Computed values

At the DD-RSH-CAM level, Ti on Si's site in HfSiO4 (I41/amd) (remark: this method missed its lab check on levels) shows a free-to-bound emission linewidth at 300 K (hole capture in charge state -1) of 0.87 eV. At the HSE06 level, a Ca_Al center in ordered In₀.₁₂₅Al₀.₈₇₅N (#8) (an ordered alloy, on the 2a site with 4 N neighbours at a mean 1.91 Å) (remark: not checked against measurements) shows a luminescence band width at 300 K for capture of an electron by the defect with charge 0 of 0.55 eV. According to HSE06, a Ce_Mg center in magnesium monoxide (MgO) (#225) (remark: not checked against measurements) has a luminescence band width at 300 K for capture of an electron by the defect with charge +2 of 0.82 eV. At the DD-RSH-CAM level, a Ta_Zr center in ordered Hf₀.₅Zr₀.₅O₂ (#65) (remark: this method missed its lab check on levels) shows a free-to-bound emission linewidth at 300 K (hole capture in charge state 0) of 0.80 eV. According to HSE06, a Ba_Ge center in ordered Ge₀.₂₅Si₀.₇₅ (#115) (an ordered alloy) (remark: this method missed its lab check on levels) has a free-to-bound emission linewidth at 300 K (hole capture in charge state -1) of 0.17 eV. According to HSE06, a Bᵢ center in diamond (carbon) (remark: a lower state may be missing; the guest may have taken a host atom's site; this method missed its lab check on levels) has a luminescence band width at 300 K for capture of an electron by the defect with charge 0 of 0.43 eV. According to DD-RSH-CAM, a Mn_Si center in 3C-carborundum (remark: this method missed its lab check on levels) has a luminescence band width at 300 K for capture of an electron by the defect with charge +1 of 0.36 eV. According to DD-RSH-CAM, a Re_Hf center in ferroelectric orthorhombic hafnium(IV) oxide has a luminescence band width at 300 K for capture of an electron by the defect with charge +1 of 0.87 eV.